Task: estimate the WC result for a (100) slab of Ni4ZnAl (C2/m) (15.3 Å thick film).
Answer: calculated electronic band gap 0.00 eV

Task: estimate the r²SCAN result for a (010) slab of Pd5NiGeSi2 (Amm2) (16.9 Å thick film).
Answer: calculated electronic band gap 0.00 eV